First-principles data

tetragonal V<sub>2</sub>Cr<sub>3</sub>Si (space group P4<sub>2</sub>/mmc, No. 131) by r²SCAN => mass density 6.58 g/cc, formation energy with respect to competing phases 147 meV atom⁻¹, E<sub>coh</sub> 4.22 eV/atom, Fermi-level density of states 0.71 per eV per atom